Simulation summary

According to HSE06 on r2SCAN geometries, an In atom (bonded to 4 O at 2.03 to 2.08 Å) in low-density amorphous InGaZnO4 (5.53 g/cm³) (defect-free, quenched sample 6) (remark: such values missed their lab check, which had only other elements; a learned potential made the glass) has a C_Q (e²qQ/h) of ¹¹⁵In of -200 MHz.

At the LAK on r2SCAN geometries level, an In atom (bonded to 5 O; 2.67 Å from the defect) at an O vacancy holding one H (charge +1; as H on metal; the missing O was bonded to 3 In and 1 Zn; nearest metals In at 1.9 Å, In at 2.5 Å, Zn at 2.6 Å, In at 2.7 Å and In at 3.3 Å) in amorphous multicomponent oxide with In, Ga and Zn cations in a mole ratio of 2:1:1 (remark: such values missed their lab check, which had only other elements; a learned potential made the glass; includes a lasting rearrangement of the glass) shows a C_Q (e²qQ/h) of ¹¹⁵In of 250 MHz.

According to LAK on r2SCAN geometries, an In atom (bonded to 4 O and 1 H; to 5 O without the defect; 1.98 Å from the defect) at an O vacancy holding one H (charge -1; as H on metal; the missing O was bonded to 3 In; nearest metals In at 2.1 Å, In at 2.2 Å, In at 2.3 Å, In at 2.6 Å and In at 3.6 Å) in amorphous In-Ga-Zn oxide (In:Ga:Zn = 10:1:1) (remark: such values missed their lab check, which had only other elements; a learned potential made the glass; it may ionize in a larger cell; metals trap two of the electrons, and in HSE06 such forms are almost never as stable as charge +1) has a C_Q (e²qQ/h) of ¹¹⁵In of 236 MHz.

According to DFT-r2SCAN, an In atom (bonded to 6 O at 2.07 to 2.22 Å) in amorphous multicomponent oxide with In, Ga and Zn cations in a mole ratio of 1:1:2 (defect-free, quenched sample 6) (remark: such values missed their lab check, which had only other elements; a learned potential made the glass) has a C_Q (e²qQ/h) of ¹¹⁵In of 69 MHz and an EFG asymmetry parameter η of 0.41.

According to LAK on r2SCAN geometries, an In atom (bonded to 5 O; to 6 O without the defect; 2.32 Å from the defect) at an O vacancy holding one H (charge +1; as H on metal; the missing O was bonded to 3 In and 1 Zn; nearest metals Zn at 1.8 Å, In at 2.2 Å, In at 2.3 Å, In at 2.5 Å and In at 3.6 Å) in amorphous In-Ga-Zn oxide (In:Ga:Zn = 5:1:3) (remark: such values missed their lab check, which had only other elements; a learned potential made the glass) has a C_Q (e²qQ/h) of ¹¹⁵In of -205 MHz.

According to HSE06 on r2SCAN geometries, an In atom (bonded to 6 O at 2.07 to 2.39 Å) in amorphous multicomponent oxide with In, Ga and Zn cations in a mole ratio of 2:2:1 (defect-free, quenched sample 1) (remark: such values missed their lab check, which had only other elements; a learned potential made the glass; the sign means little, as η is near 1) has a C_Q (e²qQ/h) of ¹¹⁵In of -293 MHz.

According to DFT-r2SCAN, an In atom (bonded to 6 O; 2.90 Å from the defect) at an O vacancy holding one H (charge -1; as H on metal; the missing O was bonded to 2 In and 1 Ga; nearest metals In at 1.7 Å, In at 1.8 Å, In at 2.1 Å, In at 3.0 Å and In at 3.6 Å) in amorphous multicomponent oxide with In, Ga and Zn cations in a mole ratio of 4:1:1 (remark: such values missed their lab check, which had only other elements; a learned potential made the glass; it may ionize in a larger cell; metals trap two of the electrons, and in HSE06 such forms are almost never as stable as charge +1; the sign means little, as η is near 1) has a C_Q (e²qQ/h) of ¹¹⁵In of 135 MHz and an EFG asymmetry parameter η of 0.92.

At the DFT-r2SCAN level, an In atom (bonded to 6 O; to 4 O without the defect; 2.76 Å from the defect) at interstitial H (charge +1; as a hydroxyl; nearest metals Zn at 2.4 Å, Zn at 2.5 Å, Zn at 2.6 Å, In at 2.8 Å and In at 3.6 Å) in amorphous multicomponent oxide with In, Ga and Zn cations in a mole ratio of 4:2:3 (remark: such values missed their lab check, which had only other elements; a learned potential made the glass; includes a lasting rearrangement of the glass) shows a C_Q (e²qQ/h) of ¹¹⁵In of -205 MHz and an EFG asymmetry parameter η of 0.76.

According to LAK on r2SCAN geometries, an In atom (bonded to 6 O at 2.10 to 2.27 Å) in In2O3 (amorphous) (defect-free, quenched sample 1) (remark: such values missed their lab check, which had only other elements; a learned potential made the glass) has a C_Q (e²qQ/h) of ¹¹⁵In of -78 MHz.

According to LAK on r2SCAN geometries, an In atom (bonded to 5 O; to 6 O without the defect; 2.50 Å from the defect) at an O vacancy holding one H (charge +1; as H on metal; the missing O was bonded to 1 In and 2 Ga; nearest metals Ga at 1.9 Å, In at 2.5 Å, Ga at 2.9 Å, Ga at 2.9 Å and Ga at 3.3 Å) in amorphous In-Ga-Zn oxide (In:Ga:Zn = 1:4:1) (remark: such values missed their lab check, which had only other elements; a learned potential made the glass) has a C_Q (e²qQ/h) of ¹¹⁵In of 271 MHz.

At the LAK on r2SCAN geometries level, an In atom (bonded to 5 O; 3.39 Å from the defect) at an O vacancy (charge 0; the missing O was bonded to 1 In, 1 Ga and 2 Zn; nearest metals Ga at 1.8 Å, Zn at 1.9 Å, Zn at 2.4 Å, In at 2.5 Å and In at 3.4 Å) in amorphous multicomponent oxide with In, Ga and Zn cations in a mole ratio of 3:1:2 (remark: such values missed their lab check, which had only other elements; a learned potential made the glass) shows a C_Q (e²qQ/h) of ¹¹⁵In of 194 MHz.

According to LAK on r2SCAN geometries, an In atom (bonded to 5 O; 3.46 Å from the defect) at interstitial H (charge +1; as a hydroxyl; nearest metals Zn at 2.7 Å, In at 2.7 Å, In at 2.9 Å, Zn at 3.0 Å and In at 3.2 Å) in amorphous In-Zn oxide (In:Zn = 2:1) (remark: such values missed their lab check, which had only other elements; a learned potential made the glass) has a C_Q (e²qQ/h) of ¹¹⁵In of 218 MHz.

At the LAK on r2SCAN geometries level, an In atom (neighbours O at 2.11, 2.16, 2.20, 2.27 and 2.36 Å; H at 1.96 Å; nearest metal Zn at 3.38 Å; 1.96 Å from the defect) at an O vacancy holding two H (charge +2; as one H on metal and a hydroxyl; the missing O was bonded to 4 In; nearest metals In at 2.0 Å, In at 2.1 Å, In at 2.4 Å, In at 2.6 Å and In at 3.5 Å) in amorphous In-Zn oxide (In:Zn = 1:1) (remark: such values missed their lab check, which had only other elements; a learned potential made the glass) shows a C_Q (e²qQ/h) of ¹¹⁵In of 192 MHz and an EFG asymmetry parameter η of 0.68.